Simulation summary

When Cu₂Ti (#63) ([001] axis strained uniaxially by -0.75%) is calculated with PBEsol, the electronic DOS in a window of about ±0.2 eV centered on the Fermi energy is 0.543 states/eV per atom, the energy difference ΔE with respect to the unstrained lattice is 0.473 meV atom⁻¹ and the uniaxial stress (tension positive) is -1.690 GPa.
We ran r2SCAN on Li₂Ge₂Te₃ (#12) and found that its optical absorption threshold at 10 per micron is 1.240 eV, its 589 nm reflectivity is 51.89 %, its refractive index n (λ = 589 nm) is 3.581, its extinction coefficient k at 589 nm is 2.965, its refractive index n (λ = 193 nm) is 1.277 and its extinction coefficient k at 193 nm is 1.611.
When CdMg7S6Se2 (P3m1) (+2% biaxial strain in the (0001) plane) is calculated with r2SCAN, the directional harmonic mean hole mass ⟨1/mh*⟩⁻¹ is 0.738 mₑ, the energy difference ΔE with respect to the unstrained lattice is 5.899 meV atom⁻¹ and the average of the two in-plane principal stresses (tension taken as positive) is 2.001 GPa.
We ran HSE06 on Ti₂Al₂O₇ (#12) and found that its computed smallest direct gap is 4.936 eV.
We ran PBEsol on Ag₂Cu₂Rh₃ (#139) and found that its magnetization M is 0.04 μB/atom.
When MoSnCu₆S₈ (#216) is calculated with LC-ωPBE, the computed smallest direct gap is 6.765 eV.
When SnAuSr₂ (#38) is calculated with HSE06, the volume is 33.4 Å3/atom.
When RbKNaP (P63mc) is calculated with PBEsol, the softest optical mode frequency at q = 0 (negative if unstable) is 53.21 cm⁻¹.